HSE06 run on scheelite-type strontium molybdate, Ta on the Mo site (TaMo), 1 in 4 finished: total spin moment per cell = 1 μB